Compound & Case & Theory & Remark & Bader charge of the attacked B [e] & Bader charge of the leaving O [e] & Bader charge of the molecule's attacking H [e] & Bader charge of the transferred H [e] \\
\hline
Si28B6P4O75 glass (a borophosphosilicate with Si, B and P in the atomic proportions 14:3:2) & reaction B-O + H2 → B-H + H-O of one molecule with one B-O bond, at one 1.37 Å bond picked for a low transition state, with the attacked B bonded to 3 O, and the leaving O to 1 B and 1 Si at an angle of 129° to the bond, with the molecule beside it, before it reacts & r²SCAN+rVV10 & the glass is a bond-switching model & 2.44 & -1.62 & -0.07 & 0.07 \\